| Crystal | Space group | System | Theory | Remark | Result |
|---|---|---|---|---|---|
| elemental silver | Fm3̄m | free-standing [111] NW (diameter 0.47 nm), 7 atoms per repeat, 300 K, current along the wire | PBEsol on rescaled r²SCAN geometries | not checked against measurements; very sensitive to the Fermi level; run without spin, though it may be magnetic | G_ball 1.96 G₀; G_ballistic/A 0.913 ×10¹⁵ S/m²; ballistic G/A as a fraction of the bulk value 1.04; fraction of bulk conductivity at the same constant scattering time 0.216 |
| tungsten disilicide | I4/mmm | free-standing [100] NW (diameter 0.46 nm), 4 atoms per repeat, as W2Si2, 300 K, current along the wire | r²SCAN | not checked against measurements; the relaxation wasn't fully converged; magnetic here, unlike the bulk, perhaps spuriously; functionals differ widely on its moments | conductance in the ballistic limit (Fermi energy shifted by -0.2 eV) 2.51 G₀; conductance in the ballistic limit (Fermi energy shifted by -0.1 eV) 2.02 G₀; conductance in the ballistic limit (Fermi energy shifted by +0.1 eV) 2.17 G₀; conductance in the ballistic limit (Fermi energy shifted by +0.2 eV) 2.38 G₀ |